First-principles data

## amorphous Al2O3, reaction Al-O + CH3OH → Al-OCH3 + H-O of one molecule with one Al-O bond, at one 1.73 Å bond picked for a low transition state, with the attacked Al bonded to 4 O, and the leaving O to 3 Al at angles of 127° and 134° to the bond, at the transition state
r²SCAN+rVV10 results
remark: a learned potential made the glass; other bonds change too; the attacked bond doesn't fully break
Bader charge of the attacked Al: 2.50 e
Bader charge of the leaving O: -1.55 e
Bader charge of the molecule's O: -1.30 e
Bader charge of the transferred H: 0.61 e

## vitreous AlN, reaction Al-N + HF → Al-F + H-N of one molecule with one Al-N bond, at one 1.86 Å bond picked as typical, with the attacked Al bonded to 4 N, and the leaving N to 4 Al at angles of 84°, 112° and 136° to the bond, before the molecule comes
r²SCAN+rVV10 results
remark: a learned potential made the glass
Bader charge of the attacked Al: 2.40 e
Bader charge of the leaving N: -2.38 e